Calculated properties

Calculations on the (0001) surface of CoPt2Al4 (space group R-3m) (13.5 Å film) with r2SCAN+SOC yield a surface energy of 1.5 J/m2.
Calculations on the PtTe5(100) surface (space group Cmmm) (slab thickness = 8.2 Å) with optB86b-vdW (remark: doubtful: it includes the strain energy of another functional's geometry) yield a surface energy of 0.7 J/m2.